Simulation summary

Bi2InSbS2Te4, Mg_Bi center (site 2 of 2) in a sheet, 1 of 4 replaced | DFT (r2SCAN) (remark: doubtful) | M_tot per cell 1 Bohr magnetons